Simulation summary

According to AM05, Cd2HgIn3Sb3S3 (Cm) has a ΔHf of -0.3 eV/atom.
At the r²SCAN+D3(BJ) level, Mo2W4NbTa (P-4m2, no. 115) shows a ΔHf of -0.1 eV/atom.
At the HSE06 level, anti-CdI2-type tungsten semicarbide (remark: doubtful: it includes the strain energy of another functional's geometry) shows a ΔHf of 0.0 eV/atom. When it is measured, the formation enthalpy is -26.4 kJ/mol (298 K).
At the r2SCAN level, W2SrO6 (C2/m, no. 12) shows a ΔHf of -2.6 eV/atom.
At the RPA@r²SCAN level, In2ScYN4 (P4/mmm, no. 123) shows a ΔHf of -0.9 eV/atom.
According to LDA, Ga2Cd2S5 (P-3m1, no. 164) has a ΔHf of -0.7 eV/atom.
At the HSE06 level, InLa7 (Fm-3m, no. 225) shows a ΔHf of -0.1 eV/atom.
According to r²SCAN+SOC, La2PdSi3 (Pmm2) (remark: doubtful: it includes the strain energy of another functional's geometry) has a ΔHf of -0.9 eV/atom.
At the LDA level, AgCuHgSiSe4 (I-4) (remark: doubtful: it includes the strain energy of another functional's geometry) shows a ΔHf of -0.2 eV/atom.
At the r2SCAN level, NiCu4 (C2/m, no. 12) shows a ΔHf of 0.0 eV/atom.
According to PBEsol, ZrMoCo4 (F-43m) has a ΔHf of -0.1 eV/atom.
According to PBEsol, ordered Zr0.5Ti0.5C (Pmmn, no. 59) has a ΔHf of -0.9 eV/atom.
According to HSE06, AuLa2 (R-3m, no. 166) (remark: doubtful: it includes the strain energy of another functional's geometry) has a ΔHf of -0.4 eV/atom.
At the r²SCAN+SOC level, Ga6Cu2YLa (Amm2, no. 38) shows a ΔHf of -0.6 eV/atom.
At the PBEsol level, ZnAgPt2 (P4/mmm, no. 123) shows a ΔHf of -0.3 eV/atom.
According to SevenNet-0 (machine-learned potential), In5NAs3Sb (R3m) has a ΔHf of 0.0 eV/atom.